compound & case & theory & result \\
\hline
the third transition state in the aqueous cleavage of the Si-N bond of Si(OSiH3)2(NH2)-NHSiH3 (a cluster model of silicon oxynitride) by H2F3⁻ & 3 further explicit waters, etchant at 1 mol/L, associative path; at this point: Si-F forms & B3LYP-D4/C-PCM & distance between the central Si and the leaving N 1.899 Å; absolute value of the imaginary frequency 66 cm^-1; Si-F distance (forming bond) 2.871 Å; bond angle between the attacking and departing groups 65 deg \\
first intermediate in the aqueous cleavage of the Si-N bond of Si(NH2)3-N(SiH3)2 (a cluster model of silicon nitride) by water (helped by acetic acid) & 3 further explicit waters, etchant at 1 mol/L, associative path; at this point: adduct & B3LYP-D4/C-PCM & distance between the central Si and the leaving N 1.759 Å; Si–O distance to the incoming group 1.874 Å; angle between the newly formed bond and the leaving-group bond 93 deg \\
fourth intermediate in the aqueous cleavage of the Si-N bond of SiF3-NHSi(NH2)3 (a cluster model of silicon nitride) by HF with H3O⁺ & 3 further explicit waters, etchant at 1 mol/L, its parts already together, associative path; at this point: adduct & B3LYP-D4/C-PCM & distance between the central Si and the leaving N 2.009 Å; Si–O distance to the incoming group 1.776 Å; angle between the newly formed bond and the leaving-group bond 89 deg \\
fourth intermediate in the aqueous cleavage of the Si-N bond of Si(NH2)2(OH)-NHSiH3 (a cluster model of silicon nitride) by OH⁻ & 4 further explicit waters, etchant at 1 mol/L, associative path; at this point: adduct & B3LYP-D4/C-PCM & distance between the central Si and the leaving N 2.032 Å \\